Calculated properties

monoclinic Ga15In16Si2P31 in Pm, no. 6 by HSEsol → formation energy -0.35 eV/atom